DFT results

Task: estimate the r²SCAN result for N_O near the SiO2/GaN polar-face interfaces (2.6 Å into the amorphous SiO2 from interface 2, the N face, (000-1), of GaN against SiO2, at a site bonded to 2 Si, Fermi level at the VBM of GaN, against N2 molecules and O2 molecules) (remark: one site in one model; includes a wider rearrangement of the stack; not converged with the cell's size; not checked against measurements).
Answer: formation energy for a defect charge of +2 4.37 eV

Q: What does HISS give for V_Ga near the Al2SiO5/GaN(0001) interface (4.1 Å into the GaN from interface 2, the N face, (000-1), of GaN against Al2SiO5, at a site bonded to 4 N, Fermi level at the VBM of GaN, against α-Ga) (remark: one site in one model; a nearby site is lower; a lower state of another sort isn't counted; a hybrid's energy for a metal is a doubtful reference; not checked against measurements)?
A: The formation energy for a defect charge of -3 is 14.97 eV.

Q: What does RPBE//rev-vdW-DF2 give for BH2 on I-precovered Mo(321) (6.3 I/nm²) (surface cell area 1.11 nm²) (remark: the same calculation in rev-vdW-DF2 missed its lab check on clean surfaces)?
A: The ΔE_form (ref. BH3(g) and H2(g)) is -1.53 eV and the weakening of adsorption relative to the clean surface (positive if weaker) is 0.77 eV.

Task: estimate the HISS result for interstitial hydrogen close to the interface of o-HfO2(100) with amorphous Al2O3 (0.2 Å into the amorphous Al2O3 from interface 1, bonded to 1 O at charge +1, bonded to 2 Al at charge -1, Fermi level at the VBM of orthorhombic HfO2, against H2 molecules) (remark: one site in one model; the H stays a proton, with its electrons on the stack's own atoms; not checked against measurements).
Answer: formation energy for a defect charge of 0 2.42 eV